DFT results

* Nd2O12S3 [C2/c]: hybrid DFT (HSE06) formation energy per atom -2.23 eV atom⁻¹ [lab value: formation enthalpy = -948.1 kcal/mol (298 K)]
* pyrochlore Ge2O7Y2 [Fd-3m]: DFT (r2SCAN) (remark: without LO-TO splitting) highest Γ-point phonon frequency 753 cm⁻¹